First-principles data

HgPF6Br [P1], sheet, 2 layers by HSE06+D3 → average nearest-neighbor distance 1.812 Å, thickness t measured between outermost atomic centres 10.99 Å, average interlayer spacing 6.404 Å
AgCuNiSn [Ama2], (010) surface, 13.4 Å film by HSEsol → D(E) averaged from about 0.2 eV below to about 0.2 eV above EF 0.339 states/eV per atom
IrNi5 [Amm2], (0 1 0) slab, 7.6 Å film by DFT (r2SCAN) → D(E) averaged from about 0.2 eV below to about 0.2 eV above EF 0.987 states/eV per atom, spin polarisation of the electronic states near the Fermi level -63.18 %, largest local spin magnetic moment μ_spin 1.004 μ_B
BaCaAuO2Cl [P2/m] by DFT (r2SCAN) → bulk modulus B0 50 GPa
ScBiSb2Se6 [Cm], nanosheet, 1 layer by rVV10 → cleavage energy Ecl 0.40 J m-2
Cs2CuAuCl6 [I4/mmm] by DFT-PBEsol → calculated width of the largest electronic gap close to EF 1.671 eV, calculated highest occupied to lowest unoccupied eigenvalue gap 0.470 eV
Hg2Zn3S2Te3 [Imm2], (010) surface, 8.5 Å film by MS0 → ionization potential (IP) 4.80 eV
CeZnPO [R-3m] by DFT (r2SCAN) → D(E) averaged from about 0.4 eV below to about 0.4 eV above EF 0.441 states/eV per atom, spin polarisation of the electronic states near the Fermi level 86.85 %, largest local spin magnetic moment μ_spin 0.928 μ_B
ZrNH [F-43m], (1 1 0) slab, 3.5 Å film by HISS → calculated lowest direct bandgap 4.331 eV
SrNi2TeO6 [R3], Va_Ni[0] defect (site 2 of 2), 40-atom cell by r2SCAN+rVV10 → total spin magnetic moment of the cell 0.000 μ_B, largest local spin magnetic moment μ_spin 1.629 μ_B
RuSi7Ge8 [Cm], close pair by B1WC (remark: doubtful: it includes the strain energy of another functional's geometry) → pair binding energy (negative = bound) 0.221 eV
MgCd2STe2 [Cm], (0 1 0) slab, 4.4 Å film by hybrid DFT (HSE06) → ionization potential (IP) 6.35 eV
TlSe-type InGaTe2 by DFT-PBEsol → enthalpy of formation -0.27 eV atom⁻¹
Pd2AuBi [Fm-3m], (110) surface, 4.6 Å film by SCAN+rVV10 → work function Φ 4.67 eV
Mn3CoSi [P213], (0 0 1) slab, 11.9 Å film by DFT-PBEsol (remark: doubtful: the cells may differ in a second way, such as a distortion that only some of them made, so their differences needn't come from the stated change) → average nearest-neighbor distance 2.274 Å, separation of the film's two opposite outermost atomic planes 10.89 Å, separation of the closest pair of atoms 2.190 Å
YMn2B2 [I4/mmm], (1 0 0) slab, 3.4 Å film by DFT-PBEsol → average nearest-neighbor distance 2.073 Å, separation of the film's two opposite outermost atomic planes 2.779 Å, separation of the closest pair of atoms 1.797 Å
Pt6Ni5P [Immm], (0 0 1) slab, 11.5 Å film by DFT-PBEsol → net spin moment 0.34 μ_B/atom
SbSeCl [P21/m] by r2SCAN+D3(BJ) (remark: doubtful: it relaxed to a cell whose proportions differ from the given one's by over 8%) → electron band mass 0.39 m_e
YSc2Pd4Zn [R-3m], In_Zn defect, 1 in 4 by hybrid DFT (HSE06) → D(E) averaged from about 0.4 eV below to about 0.4 eV above EF 0.495 states/eV per atom
Fe5Co3 [R-3m], Zn_Fe defect (next to 5 Co and 3 Fe), 1 in 20 by DFT-PBEsol → ΔE_sub 0.03 eV
A15 niobium-germanium by MGGAC → D(E) averaged from about 0.4 eV below to about 0.4 eV above EF 1.056 states/eV per atom
VPdAu [I4mm], (110) surface, 13.6 Å film by DFT-PBEsol (remark: doubtful) → net spin moment 0.16 μ_B/atom
chromium diboride [P63/mmc], Va_B[0] defect (site 2 of 3), 48-atom cell, B-rich by MS0 (remark: doubtful: it includes the strain energy of another functional's geometry) → formation energy 1.52 eV
WTlOBr4 [P-1], N_O defect, 1 in 4 by r2SCAN+rVV10 → D(E) averaged from about 0.4 eV below to about 0.4 eV above EF 0.527 states/eV per atom
Ti2TaAlC2 [P-3m1] by hybrid DFT (HSE06) → enthalpy of formation -0.88 eV atom⁻¹
Sc4Al2As5Se [P1] by MACE-MPA-0 (machine-learned potential) → bulk modulus B0 72 GPa
Sc2Pt3CuSi4 [P-4m2], neutral Si interstitial, 40-atom cell by r2SCAN+SOC → D(E) averaged from about 0.4 eV below to about 0.4 eV above EF 0.340 states/eV per atom
ZrSn2S2Se4 [Cm], sheet, 1 layer by rVV10 → enthalpy of formation -0.59 eV atom⁻¹
TiPt2Zn2 [C2/m], (1 0 0) slab, 9.2 Å film by HSEsol → calculated E_gap 0.00 eV
BaSr4O5 [C2/m] by rigid-ion Morse (force field) → bulk modulus B0 71 GPa
AuAg2Sn [P4/mmm] by vdW-DF-cx → D(E) averaged from about 0.4 eV below to about 0.4 eV above EF 0.304 states/eV per atom
Fe3Ge [Pm-3m], Bi_Fe defect, 8.33% Bi by DFT (r2SCAN) → D(E) averaged from about 0.4 eV below to about 0.4 eV above EF 0.547 states/eV per atom, spin polarisation of the electronic states near the Fermi level -39.03 %, total spin magnetic moment of the cell 30.15 μ_B, largest local spin magnetic moment μ_spin 2.866 μ_B